Calculated properties

CHC(O)CCHO/Ir(100) adsorption system
functional: r2SCAN+rVV10//rev-vdW-DF2
remark: the same calculation in rev-vdW-DF2 missed its lab check
formation energy relative to CH₄(g), H₂O(g) and H₂(g): 4.34 eV

AlN(10-10) slab with each top Al terminated by a single NH₂ and each top N by a single H, surface N atom (bonded to 3 H and Al; donating an H bond to N, donating an H bond to O; 0.1 Å above the adsorbate-free surface's top heavy atom) beside reacted acetic acid (split into C2H3O2 (with no bond to the surface) and H (on N)), at a coverage of 1.08/nm²
functional: HSE06 ΔSCF on r2SCAN+rVV10 geometries
remark: its lab check passed, but had no case like this; other products may be lower
N 1s binding energy (referenced to the vacuum level of the adsorbate-free surface, calibrated to one measured line): 403.92 eV
ΔE_B(N 1s) relative to the substrate line: 2.98 eV

rock-salt (B1) MgO in which 4 Mg are replaced by Al and 2 Mg are removed, per 16 formula units, lowest-energy configuration found, zero stress, SG C2/m, pseudocubic a ≤ b ≤ c, single-domain, 0 K, strain held fixed
functional: PBEsol
remark: the same calculation in r2SCAN+rVV10 missed its lab check; r2SCAN+rVV10 misses the rise in permittivity seen in real (Be,Mg)O films
orientationally averaged static dielectric constant: 18.2
static κ along the a axis: 34.0
total (electronic + ionic) dielectric constant along b: 10.0
static ε_r along c: 10.6

Fe_6 on hydroxylated m-HfO₂(-111) (2.3 terminal and 2.3 bridging OH groups per nm²), unreacted with the surface
functional: HSE06+D3(BJ)//r2SCAN+rVV10
remark: the same calculation in r2SCAN+rVV10 missed its lab check; rests on an intact structure that is metastable against reacting with the surface; the program warned about an electronic state; the flat form isn't level
energy of the heaped or upright form relative to the flat-lying form: -0.97 eV

the reaction CoCp(CO)2* → Co(CO)2* + (Cp)* on Si-terminated CoSi2(111) precovered with 2.7 N(CH3)2 per nm², 1.49 nm² cell
functional: rev-vdW-DF2
remark: a lower path may have been missed; the saddle is mainly another motion than the bond's breaking; DFT didn't follow the whole path
TS Co···C distance (bond cleavage): 2.10 angstrom
absolute value of the transition-state imaginary frequency, frozen slab: 69 cm⁻¹
net charge on the adsorbate at the saddle point (Bader partitioning): -0.60 e
zero-point energy correction to the forward activation energy: -0.10 eV

adsorbate-free Ni(111) surface, ordered monolayer of the amine C10H6F17N (R-NH2 → RNH2*, R = 1H,1H,2H,2H-perfluorodecyl), molecular coverage 2.75 nm⁻², 1 per periodic cell
functional: r2SCAN+rVV10 on rev-vdW-DF2 geometries
remark: not checked against measurements
SAM formation energy per molecule vs the unfunctionalized surface and gas-phase precursor (negative if exothermic): -1.94 eV
bare-surface work function Φ_0: 5.01 eV

exchange reaction Si(CH₃)₃(OCH₃)(g) + Al(CH₃)₃(g) → Si(CH₃)₄(g) + Al(CH₃O)(CH₃)₂(g)
functional: transition-state theory with Eckart tunneling on r2SCAN-D4//ωB97X-D3(BJ)
remark: not checked against measurements
log10 k_HPL at 100 °C (k in cm³/molecule/s): -23.2
log10 k_HPL at 200 °C (k in cm³/molecule/s): -21.8
log10 k_HPL at 300 °C (k in cm³/molecule/s): -20.8
log10 k_HPL at 400 °C (k in cm³/molecule/s): -20.1

amorphous indium gallium zinc oxide with an atomic ratio of In:Ga:Zn = 4:1:1, mean spectrum of 8 random O atoms, sample 5, generated by quenching, no defect introduced, smeared by 1 eV, energy axis anchored to the peak position measured for ZnO
functional: LAK with a full core hole on r2SCAN geometries
remark: not checked against measurements; a learned potential made the glass
cross section at the 1st of 2 maxima in the O K-edge NEXAFS spectrum: 0.94 Mb
absolute height of the 2nd of 2 peaks in the oxygen K-edge absorption spectrum: 0.77 Mb

zinc-blende InP in F-43m, interstitial N, neutral, 1 unpaired electron, 1e20 defects/cm³, 300 K, relaxation-time approximation
functional: r2SCAN + T-matrix and Boltzmann transport
remark: this method missed its lab check; leaves out scattering by the defect's spin or reorientation; rough, as an atom is too loosely held to be harmonic
phonon frequency f_50 at 50% of the accumulated κ_ph: 1.1 THz
phonon mean free path ℓ at which the normalised accumulated κ is 50%: 340 nm

4H-polytype SiC(0001) with a single H on each top Si atom, after it has adsorbed 4.1 HF per nm², 0.98 nm² slab cell
functional: r2SCAN+rVV10
remark: a rebuilt layer, which a real surface needn't reach; on the hexagonally stacked one of this polytype's two terraces
no. of broken back bonds (whole cell): 5

O vacancy in the vicinity of the a-In₂O₃/a-HfO₂ interface, 5.0 Å into a-In₂O₃ from interface 1, 4 In neighbors, E_F = E_VBM(a-In₂O₃), O₂ molecule reference
functional: r2SCAN
remark: one site in one model; not checked against measurements
defect formation energy in charge state 0: 3.10 eV

β-ZrF4(100) with one added ZrF4 unit, reaction Zr(HCOO)* + 3 F* → ZrF3(HCOO)(g) at the added Zr atom (originally bonded to 6 F), 1.54 nm² cell
functional: r2SCAN+rVV10
remark: not checked against measurements
energy required for desorption of the etch product: 2.67 eV

H interstitial in an amorphous In-Nb mixed oxide (In:Nb = 5:1 by moles of metal), mean over sites, Fermi level at the conduction band minimum, against ½H₂
functional: HISS
remark: a learned potential made the glass; not checked against measurements; single trapped electrons weren't searched, and may be lower in hybrids
formation energy in charge state +1: -0.32 eV
q = -1 formation energy (hydride-only data for q = -1): 0.61 eV

oxidation by aqueous ClO⁻ of the Si-Si bond at a (100)-like Si(OH)F-Si edge site of the H-terminated Si10 cage model of silicon, 3 additional explicit water molecules, 1 M etchant, stepwise oxidation
functional: ωB97M-V/C-PCM//B3LYP-D4
remark: this method missed its lab check
Gibbs energy change ΔG for forming the prereaction complex from the separated reactants at 25 °C: 8.9 kJ/mol
Gibbs free energy change for forming the intermediate adduct from the separated reactants at 25 °C: -2.4 kJ/mol
Gibbs energy of the second transition state relative to the separated reactants (Si-O forms, Si-Si breaks and O-Cl breaks, 25 °C): 13.4 kJ/mol
Gibbs free energy change from the separated reactants to the product complex at 25 °C: -491.4 kJ/mol

thermal ALD of NiSi on the Ni/Si-terminated NiSi(010) surface (axes b < a < c), with Ni(N,N,N′,N′-tetramethylethylenediamine)Cl₂ as the first and SiH₂I₂ as the second reactant, doses: 10 Pa for 2 s then 100 Pa for 10 s, with 5 s purges, tmeda: tetramethylethylenediamine
functional: a mean-field microkinetic model on rev-vdW-DF2 (worse than guessing on published processes)
remark: this model missed its lab check; growth from the precursor alone may be false; the model has no sink for the precursor's carbon, so any that stays limits growth; some by-products' volatility is assumed; saturation is unsure, as dense layers rebuild the surface; no growth of NiSi; that may be false, as this functional puts deposition too far uphill
net per-cycle Ni growth at 100 °C: 0.0089 atoms/nm²
net per-cycle Si growth at 100 °C: 0.00 atoms/nm²

reaction Ru(dmbd)(CO)* → Ru(dmbd)* + CO* on Al/Ru-terminated RuAl(110), dmbd: 2,3-dimethylbutadiene
functional: harmonic transition-state theory on r2SCAN+rVV10//rev-vdW-DF2
remark: the same calculation in rev-vdW-DF2 missed its lab check on barriers; the slab's lower magnetic state isn't used
log10 k_f(200 °C) in s⁻¹: 9.0
log10 k_f(300 °C) in s⁻¹: 9.9
log10 k_f(400 °C) in s⁻¹: 10.5
log10(k_rev/s⁻¹) at 300 °C, per site at unit coverages: 8.7

zirconium silicate in I4₁/amd, Co at an interstitial site
functional: r2SCAN
Co–O nearest-neighbour bond length for charge +3: 1.88 angstrom
Co–O nearest-neighbour bond length for charge +1: 1.97 angstrom
Co–O nearest-neighbour bond length for charge 0: 1.91 angstrom
Co–O nearest-neighbour bond length for charge -1: 1.90 angstrom
Co–O nearest-neighbour bond length for charge -3: 1.92 angstrom

H-terminated Si(001)-(2×1), reaction GeH3SiH3(g) + H* → GeH3* + SiH4(g) (exchange with a surface group; the molecule's Ge atom gives one of its own H atoms to the leaving group, and takes the surface's) at a surface Ge atom next to Si, A_cell = 2.36 nm²
functional: transition-state theory on r2SCAN+rVV10
remark: not checked against measurements
common logarithm of the reaction rate in s⁻¹ per open site under 1 Torr of reactant gas at 400 °C: -6.3
common logarithm of the reaction rate in s⁻¹ per open site under 1 Torr of reactant gas at 600 °C: -4.1
common logarithm of the reaction rate in s⁻¹ per open site under 1 Torr of reactant gas at 800 °C: -2.7
common logarithm of the reaction rate in s⁻¹ per open site under 1 Torr of reactant gas at 1000 °C: -1.7
log10 of the rate constant (s⁻¹) for reaction from the adsorbed state at 400 °C: 2.4
log10 of the rate constant (s⁻¹) for reaction from the adsorbed state at 600 °C: 5.0

•In≡P2O dangling bond with an added H, near the HfO₂/InP(001) interface with In termination, in InP, 1.0 Å from the lower cation-terminated InP(001)/HfO₂ interface (no. 2)
functional: r2SCAN
remark: one site in one model; a lower structure may be missing; not checked against measurements
H removal energy referenced to the free atom at E_F = (E_c + E_v)/2 of InP (positive if bound): 1.42 eV
E_bind(H) (isolated-atom reference, exothermic positive, E_F = E_CBM of InP): 1.92 eV

yttrium aluminum nitride YAl₃N₄ in Cm, Pt dopant on an Y site, ordered alloy
functional: HSE06
highest thermodynamically stable charge state: 2 e

interstitial H near SiO₂-covered polar faces of GaN, 1.5 Å into the amorphous SiO2 from interface 1, the Ga face, (0001), of GaN against SiO2, bonded to 1 O at charge +1, bonded to 1 Ga at charge -1
functional: HSE06
remark: one site in one model; a metastable level; the H stays a proton, with its electrons on the stack's own atoms; this method missed its lab check; includes rebonding
configuration coordinate displacement ΔQ for the 0/-1 transition: 3.9 amu^½ Å

α-quartz silica, Hf dopant on a Si site neighboring a Ge dopant on a Si site, charge -1, spin 1/2, about C1 symmetry, nucleus: O with 1 Si at 1.59 Å and 1 Ge at 1.83 Å, 1.83 Å from the atom with the most spin
functional: DD-PBE0 on HSE06 geometries
remark: a lower, rearranged state exists
¹⁷O A_iso: -144 MHz
¹⁷O anisotropic hfi parameter (A∥ − a)/2: -20.0 MHz
¹⁷O C_Q: -4.67 MHz
atomic spin population (Voronoi partitioning): 0.128 electrons

ZnSe (F-43m) at a substitutional Br doping level of 3.4×10²⁰ cm⁻³ (Se-site dopant fraction x = 1.56%), periodically doped with neutral impurities, r2SCAN cell parameters from before doping, excluding SOC
functional: r2SCAN
remark: not checked against measurements
E_F relative to the CB edge: 0.866 eV

initially bare Al(111), then modified (added O: 7.3 per nm²), recoil ejection of AlO from the surface, kick along the outward normal to the group AlO as a whole with ligands that it shared with its neighbours, which has 8 Al-Al, 1 Al-O and 2 O-Al bonds to the surface and whose Al lies 0.70 Å below the highest atom, 0.83 nm² cell at 0 K, one trajectory after a recoil of 11.66 eV
functional: r2SCAN molecular dynamics
increase in potential energy at t = 72.67 fs: 5.90 eV
increase in potential energy at t = 96.2 fs: 6.11 eV
increase in potential energy at t = 123.93 fs: 7.51 eV
increase in potential energy at t = 159.97 fs: 7.72 eV

amorphous indium gallium zinc oxide with an atomic ratio of In:Ga:Zn = 2:3:1, O atom (bonded to 2 In and 1 Ga; 3.28 Å from the defect) at interstitial H (charge -1; as a hydroxyl; nearest metals Ga at 2.3 Å, Ga at 2.3 Å, Ga at 2.7 Å, In at 2.8 Å and In at 2.9 Å)
functional: r2SCAN
remark: not checked against measurements; a learned potential made the glass; metals trap two of the electrons, and in HSE06 such forms are almost never as stable as charge +1; without the cell's charged background, about 0.2 eV higher per unit of positive charge; with the core hole its sign may differ
initial-state O 1s core-level binding energy shift relative to the O average in the defect-free film: 0.15 eV
initial-state ΔBE(O 1s) vs. the same atom without the defect: -0.05 eV

thermal ALD of TiSi on Si-terminated TiSi(210) (axes b < c < a) from Ti(N(CH3)2)3Cp, then SiH4, then H2, doses: 10 Pa for 2 s then 100 Pa for 10 s then 100 Pa for 10 s, with 5 s purges
functional: a mean-field microkinetic model on optB88-vdW//rev-vdW-DF2 (worse than guessing on published processes)
remark: this model missed its lab check; the model has no sink for the precursor's carbon, so any that stays limits growth; no growth of TiSi, with solid SiC favoured; that may be false, as this functional puts deposition too far uphill
net per-cycle Si growth at 100 °C: 0.00 atoms/nm²
net per-cycle Ti growth at 100 °C: 0.00 atoms/nm²
net per-cycle Si growth at 200 °C: 0.00 atoms/nm²
net per-cycle Ti growth at 200 °C: 0.00 atoms/nm²
net per-cycle Si growth at 300 °C: 0.017 atoms/nm²
net per-cycle Ti growth at 300 °C: 0.0087 atoms/nm²

zinc-blende ZnSe in F-43m, Zn vacancy neighboring an Al dopant on a Zn site, charge -1, atom: Se with 3 Zn at 2.38 to 2.39 Å, 2.3 Å from the defect
functional: PBEsol ΔSCF on r2SCAN geometries
remark: such values missed their lab check, which had only other elements
Se 3d binding energy shift with respect to the pristine bulk: -1.00 eV

amorphous In-Ga-Zn oxide (In:Ga:Zn = 1:1:4), Zn atom (bonded to 4 O; 3.89 Å from the defect) at an O vacancy with one H 2.9 Å away (charge -1; as H on metal; the missing O was bonded to 4 Zn; the metals nearest to the vacant site are Zn at 1.1 Å, Zn at 1.6 Å, Zn at 2.2 Å, Zn at 3.2 Å and Zn at 3.3 Å)
functional: LAK on r2SCAN geometries
remark: such values missed their lab check; a learned potential made the glass; metals trap two of the electrons, and in HSE06 such forms are almost never as stable as charge +1; includes a lasting rearrangement of the glass
C_Q(⁶⁷Zn): 35.1 MHz

reaction Rh(acac)(cod)* → Rh(cod)* + acac* on Rh(111) precovered with 2.5 CH3 per nm², 1.57 nm² cell, acac: acetylacetonate, cod: 1,5-cyclooctadiene
functional: optB88-vdW//rev-vdW-DF2
remark: the same calculation in rev-vdW-DF2 missed its lab check on clean surfaces' barriers; the layer rearranges into a higher form than its reference, and a lower one may exist; the search may have missed a lower arrangement of the layer; DFT didn't follow the whole path; the clean surface's value is doubtful
transition-state energy relative to that on the clean surface, both referenced to the gas phase: -0.21 eV

interstitial O near the interface of Si4O5N2 on Si(001), 2.7 Å into the amorphous Si4O5N2 from interface 1, bonded to 1 N + 1 Si at charge 0, bonded to 2 Si at charge -2
functional: HSE06
remark: one site in one model; not converged with the cell's size; this method missed its lab check; includes rebonding
configuration coordinate displacement ΔQ for the -1/-2 transition: 5.1 amu^½ Å

reaction MoCl₄(g) + 4 SiH₂I₂(g) → MoSi₂(s) + 2 SiCl₂(g) + 8 HI(g)
functional: RPBE//rev-vdW-DF2
remark: this method missed its lab check, putting depositions too far uphill
reaction energy from total electronic energies: 4.03 eV
reaction Gibbs energy at 200 °C with all gaseous species at partial pressures of 1 bar: 0.72 eV
reaction Gibbs energy at 300 °C with all gaseous species at partial pressures of 1 bar: 0.12 eV
reaction Gibbs energy at 400 °C with all gaseous species at partial pressures of 1 bar: -0.48 eV

reaction Cu(P(CH3)3)(Cp)* → Cu(P(CH3)3)* + (Cp)* on Al/Cu-terminated θ-CuAl2(101)
functional: rev-vdW-DF2
remark: this method missed its lab check; the saddle has no imaginary mode on a rigid slab
transition-state energy relative to the gas-phase reactant: -1.66 eV